First-principles data

According to rev-vdW-DF2, SiH3(NiPr2) adsorbed on bare C54-TiSi2(001) (coverage 0.64 per nm², intact) (remark: the thin slab distorts; the surface is metastable, as it has a lower form; a bond of the surface opens) has a shortest bond from adsorbate Si to surface Ti of 2.62 Å.